## BaTiNiP2 (I-4m2, #119), neutral antisite nickel on the titanium sublattice, 25-atom supercell
OFR2 results
remark: doubtful: the moment doesn't fit the electron count, so bands are partly filled on this k-mesh
net spin moment of the cell: 1.633 μB
largest spin moment on one atom: 0.348 μB